Computed values

crystal; system; method; remark; result
amorphous HfO2 with 6.7 OH per nm²; reaction Ru(C6H6)(chd) → Ru(C6H6)* + chd (Ru(C6H6)(chd) = (benzene)(1,3-cyclohexadiene)ruthenium), 1.19 nm² cell; rev-vdW-DF2//r2SCAN+rVV10; "r2SCAN+rVV10 missed its lab check on barriers; a higher saddle may lie on the way; a lower path may exist; a structure isn't fully relaxed; crowded by its periodic images; one patch of a glass that a learned potential made; the saddle covers only part of the step; the saddle may be that of another motion"; "activation barrier from the adsorbed state 2.87 eV; ETS relative to the separated reactants 1.86 eV"
CuCl(110) slab; ligand transfer Cl* + CF3COOH → CF3COO* + HCl, which hands CF3COO to a top Cu atom (originally bonded to 3 Cl), 1.60 nm² surface cell; HSE06-D3(BJ)//r2SCAN+rVV10; "r2SCAN+rVV10 missed its lab check on barriers; no saddle was found; the ligand ends on another atom; the whole slab distorted, so it may not be the real surface"; activation energy from the adsorbed state 1.50 eV
Si(111) with every top Si atom bearing a single H; "etch step (*Si)SiF3 + HF(g) → *SiH + SiF4(g) (HF breaking the last Si-Si back bond; once the site has reacted with 2 HF), 1.15 nm² surface cell"; RPBE//r2SCAN+rVV10; r2SCAN+rVV10 missed its lab check on barriers; "activation energy from the adsorbed state 1.80 eV; transition state energy with respect to the separated reactants 1.77 eV; backward barrier from the adsorbed product state 3.54 eV"
hydrogen-terminated GaN(000-1) surface; reaction GaCH3(g) + H* → GaH(CH3)* (insertion in a surface bond) at a surface N atom, 3/4 ML H, 1.05 nm² supercell; rev-vdW-DF2//r2SCAN+rVV10; not checked against measurements; "activation energy from the adsorbed state 1.10 eV; ETS relative to separated reactants -0.03 eV; Ea,rev 1.16 eV"
α-cristobalite SiO2(101) with 4.9 single Si-OH groups per nm²; "reaction Hf-O-H* + SiCl4 → Hf-O-SiCl3* + HCl (next cycle's ligand exchange; following O-H* + HfCl4 → O-HfCl3* + HCl and then O-HfCl3* + H2O → O-HfCl2(OH)* + HCl and then O-HfCl2(OH)* + H2O → O-HfCl(OH)2* + HCl and then O-HfCl(OH)2* + H2O → O-Hf(OH)3* + HCl; the grafted Hf is bonded to one O and one OH of the surface), 1.63 nm² surface cell"; RPBE//r2SCAN+rVV10; r2SCAN+rVV10 missed its lab check on barriers; "activation barrier relative to an intermediate 0.73 eV; ETS relative to separated reactants 0.73 eV; backward barrier from an intermediate 1.00 eV; energetic span δE, max(Ej − Ei) with state j after state i, desorption included 0.82 eV"
hydrogenated amorphous silicon carbonitride (SiCN:H) with 21% H (modelled as Si46N32C26H28); reaction Si-H + H2O → Si-OH + H2 of one molecule with one Si-H bond, at one 1.49 Å bond picked as typical, with the attacked Si bonded to 1 H, 1 N and 2 C, and the leaving H to 1 Si; PBE0-D3(BJ) on r2SCAN+rVV10 geometries; "barely checked against measurements; the glass is a bond-switching model; other bonds change too; this glass's gap and easiest reactions may be those of defects; probably about 0.2 eV too low, to judge by coupled cluster on molecules"; ΔE‡ relative to the molecule's lowest minimum beside the bond 1.84 eV
non-crystalline Si3N4 with 4.3 surface NH2 and 4.3 surface NH per square nanometer; reaction Ru(PhEt)(Et-chd) → Ru(PhEt)* + Et-chd (Ru(PhEt)(Et-chd) = (1-ethyl-1,4-cyclohexadiene)(ethylbenzene)ruthenium), 1.16 nm² supercell; rev-vdW-DF2//r2SCAN+rVV10; "r2SCAN+rVV10 missed its lab check on barriers; a lower path may exist; an approximate top, which may be no true saddle; crowded by its periodic images; its edge-sharing tetrahedra may be unusually reactive; one patch of a glass that a learned potential made; the slab has a lower form"; activation barrier from the adsorbed state 2.38 eV
a-Ta2O5 with an OH site density of 4.7 sites/nm²; reaction O-H* + Ru(EtCp)2 → O-Ru(EtCp)* + EtCpH (Ru(EtCp)2 = bis(ethylcyclopentadienyl)ruthenium), 1.27 nm² supercell; rev-vdW-DF2//r2SCAN+rVV10; "r2SCAN+rVV10 missed its lab check on barriers; one patch of a glass that a learned potential made; the slab has a lower form"; "activation barrier from the adsorbed state 1.47 eV; ETS relative to the separated reactants 0.27 eV"